Calculated properties

According to DFT-r2SCAN, Y6N5F (C2/m) has a magnetic moment of 0.0 μ_B/atom.